Calculated properties

formula & space group & system & theory & result \\
\hline
CuGaAsCl & I2_12_12_1, orthorhombic & ε_biax = -1.6% in the (100) plane & DFT (PBE) & longest distance from Ga to its first shell of neighbours 2.620 Å; strain normal to the (100) plane 1.553 % \\
CuGaSiO4 & Cc, monoclinic & ε_biax = -1.5% in the (001) plane & DFT (PBE) & longest distance from Ga to its first shell of neighbours 1.984 Å; strain normal to the (001) plane 0.956 % \\
InGa2P3 & Cmc2_1, orthorhombic & +1% [100] uniaxial strain & DFT (PBE) & longest distance from Ga to its first shell of neighbours 2.420 Å; mean transverse strain -0.210 % \\
α-Ga & - & +1.6% [010] uniaxial strain & DFT (PBEsol) & longest distance from Ga to its first shell of neighbours 2.774 Å; mean transverse strain -0.319 % \\
GaInAsSb & C2/m & at 4 GPa & DFT (PBEsol) & longest distance from Ga to its first shell of neighbours 3.032 Å; change in volume -5.284 % \\
InGa6AlN8 & Cm & +1.5% uniaxial strain along [100] & DFT (PBEsol) & longest distance from Ga to its first shell of neighbours 2.013 Å; mean transverse strain -0.338 % \\
Mn4GaAlB4 & C2/m, monoclinic & ε_biax = +1% in the (010) plane & DFT (PBE) & longest distance from Ga to its first shell of neighbours 2.925 Å; strain normal to the (010) plane -0.571 % \\
Mg2ScGa3O8 & Cm, monoclinic & ε_biax = +0.75% in the (001) plane & DFT (PBE) & longest distance from Ga to its first shell of neighbours 2.137 Å; strain normal to the (001) plane -0.807 % \\